Ba2RuRhGe2 (P-4m2) by AM05+SOC (remark: doubtful: it includes the strain energy of another functional's geometry) => heat of formation -0.6 eV/atom
HfTa3P2 (No. 107) by hybrid DFT (HSE06) (remark: doubtful: it includes the strain energy of another functional's geometry) => heat of formation -0.8 eV/atom
Cs3RbAuBr3 (No. 38) by DFT (PBEsol) => heat of formation -1.4 eV/atom
Pd6Ag2B (No. 225) by DFT (r2SCAN) => heat of formation -0.2 eV/atom
V4AuAlC2 (No. 187) by MS2 (remark: doubtful: it includes the strain energy of another functional's geometry) => heat of formation -0.4 eV/atom
KPbIrH6 (No. 156) by PET-OMat-S (machine-learned potential) (remark: doubtful: it relaxed to a cell whose proportions differ from the given one's by over 8%) => heat of formation -0.2 eV/atom
TiW2Pt (No. 40) by mBEEF => heat of formation -0.3 eV/atom
Sr2PdLiN (No. 123) by DFT (r2SCAN) => heat of formation -0.6 eV/atom